Computed values

## the gas-phase dissociative electron attachment e⁻ + TiF3(OH) → TiF3 + OH⁻
PBE0-D3(BJ)//ωB97X-D3(BJ) results
remark: not checked against measurements
minimum energy thermochemically required for the reaction at 0 K: 2.88 eV

## dissociative electron ionisation of an isolated SiF2ClBr molecule into SiFClBr⁺, atomic fluorine and 2 outgoing electrons
ωB97M-V//ωB97X-D3(BJ) results
remark: not checked against measurements
minimum energy thermochemically required for the reaction at 0 K: 14.64 eV

## Cl adatom overlayer on Cu(111), slab area 0.9 × 10⁻¹⁴ cm² per cell
r2SCAN+rVV10//rev-vdW-DF2 results
remark: at best metastable in rev-vdW-DF2; lies above a mixture of thinner and denser layers in rev-vdW-DF2
integral formation energy per adsorbate at 11.1 nm⁻², referred to gaseous Cl2: -1.49 eV

## CaNi4Sn2 (space group I4/mcm), r2SCAN structure
LAK + Boltzmann transport with a constant mean free path results
remark: the same calculation in r2SCAN missed its lab check; so anisotropic that a polycrystal's value can lie far from the mean
295 K ordinary Hall coeff. (low field, B along a, − for electrons, + for holes): -2.09 ×10⁻¹⁰ m³/C
low-field ordinary Hall coefficient R_H at 295 K for B ∥ c: -4.55 ×10⁻¹⁰ m³/C
direction-averaged initial slope dρ_H/dB of the ordinary Hall resistivity at 295 K (negative if electron-like): -2.91 ×10⁻¹⁰ m³/C

## the reaction CH2CO* + O* → CHCO* + OH* on Rh(111)
harmonic transition-state theory on r2SCAN+rVV10//rev-vdW-DF2 results
remark: the same calculation in rev-vdW-DF2 missed its lab check on barriers; a lower path, on which other bonds change too, may exist; the slab's lower magnetic state isn't used
log10(k_f/s⁻¹) at 200 °C, per site at unit coverages: -0.9
log10(k_f/s⁻¹) at 300 °C, per site at unit coverages: 1.7
log10(k_f/s⁻¹) at 400 °C, per site at unit coverages: 3.5
log10 of the reverse rate constant in s⁻¹ at 300 °C, per site at unit coverages: 1.7

## sinoite (Si2N2O), V_{N}-H_{i}, charge +1, spin 1/2, about C1 symmetry, nucleus: O with 2 Si at 1.60 to 1.66 Å, 1.6 Å from the atom with the most spin
HSE06 hybrid DFT results
remark: this charge is never the stable one
oxygen-17 hyperfine interaction tensor eigenvalue closest to zero: -48.4 MHz
principal component of A(¹⁷O) with the second-largest magnitude: -49.1 MHz
¹⁷O A-tensor eigenvalue of largest magnitude: -62.8 MHz
core-polarization contribution to the ¹⁷O isotropic hyperfine coupling constant: 2.57 MHz

## bare α-Al2O3 (0001) substrate, surface Al atom (bonded to 3 O, and to O of the adsorbate; 0.3 Å above the adsorbate-free surface's top heavy atom) beside intact adsorbed MeOH, θ = 0.73 nm⁻²
HSE06 ΔSCF on r2SCAN+rVV10 geometries results
XPS chemical shift of Al 2p3/2 from the substrate component: -0.01 eV

## the gas-phase dissociation Si2H3 → SiH2 + SiH, parent molecule: disilenyl radical
CCSD(T)//ωB97X-D3(BJ) results
remark: not checked against measurements
D_0: 2.37 eV

## zircon-type HfSiO4, Ga_{i} center, at the lowest point of the migration energy curve
r2SCAN meta-GGA results
remark: not checked against measurements
minimum eigenvalue of the elastic dipole tensor P(q = +3), electron chemical potential at the VBM (positive for a defect that expands the host): 12.1 eV
intermediate principal value of the elastic dipole tensor (positive = expansive) for charge state +3, Fermi level at the VBM: 12.9 eV
largest elastic dipole eigenvalue at charge +3, Fermi energy at the valence-band maximum (positive if the lattice expands): 22.8 eV

## originally adsorbate-free Si(100) with buckled dimer rows in p(2×2) order, with 6.8 HBr nm⁻² added by adsorption, removal of one surface atom as SiBr4(g), periodic surface cell, 1.18 nm² in area
HSE06//r2SCAN+rVV10 results
remark: not checked against measurements; a rebuilt layer, which a real surface needn't reach; an upper bound
lowest-energy removal cost among the sites examined, any ligands taken off the surface: 2.03 eV

## adsorption structure of Mo(CO)6 on dehydrated a-SiO2 bearing 1.4 free OH nm⁻² and strained, surface-exposed silicon atoms, adsorbed as the whole molecule, 0.69 per square nanometre
CCSD(T)-corrected RPA+rSE//r2SCAN+rVV10 results
remark: not checked against measurements; the cluster correction is less sure than usual; one small patch, and a learned potential made the glass; the surface is metastable, as it has a lower form
adsorption energy, negative when adsorption is favourable: -0.58 eV

## polar orthorhombic (space group No. 29) Hf0.5Zr0.5O2 co-substituted with La (3.12% of cation sites) and Ga (3.12% of cation sites) plus compensating O-site vacancies (1.56% of O sites), σ = 0, one Hf15Zr15LaGaO63 SQS supercell, coherent polarization reversal with polar/spacer layer exchange
r2SCAN meta-GGA results
remark: not checked against measurements; another path to the same state is lower
polarization switching barrier: 60.4 meV per formula unit